| formula | space group | theory | K<sub>0</sub> [GPa] |
|---|---|---|---|
| Sc<sub>2</sub>HfS<sub>4</sub> | Cmmm | DFT-r2SCAN | 79 |
| Hf<sub>3</sub>Si | I4/mmm | DFT-r2SCAN | 123 |
| CaPtF6 | R-3 | DFT-r2SCAN | 18 |
| CaLa<sub>5</sub>Se<sub>6</sub> | C2/m | r2SCAN+rVV10 | 72 |
| MgIn<sub>2</sub>Te<sub>4</sub> | I-42m | r2SCAN+rVV10 | 29 |
| CrSnVO<sub>6</sub> | P4<sub>2</sub>nm | r2SCAN+U | 220 |
| Ti<sub>2</sub>Ni<sub>2</sub>Ag | P4/mbm | DFT-r2SCAN | 155 |
| K<sub>6</sub>Co<sub>2</sub>O<sub>7</sub> | P2<sub>1</sub>/c | r2SCAN+U | 39 |
| Mg<sub>3</sub>WN<sub>4</sub> | Pmn2<sub>1</sub> | DFT-r2SCAN | 130 |
| HfNb<sub>5</sub> | Cmmm | DFT-r2SCAN | 157 |
| Ca<sub>3</sub>YAu<sub>4</sub> | Im-3m | DFT-r2SCAN | 67 |
| V<sub>2</sub>Se<sub>3</sub> | C2/m | r2SCAN+rVV10 | 39 |
| Y3Pd2CuAl3 | P-62m | DFT-r2SCAN | 98 |
| Sc<sub>8</sub>C<sub>4</sub>O | R-3m | DFT-r2SCAN | 111 |
| Fe<sub>5</sub>O<sub>4</sub>F<sub>8</sub> | Cmmm | r2SCAN+U | 107 |
| TiSn(PO<sub>4</sub>)<sub>2</sub> | P2<sub>1</sub>/m | DFT-r2SCAN | 53 |